With LDA, we obtain for the (001) surface of FeSi$_{2}$ (iron disilicide) [P4/mmm, no. 123] (5.1 Å slab) a near-Fermi-level density of states (DOS, window half-width ≈ 0.2 eV) of 0.516 states/eV per atom.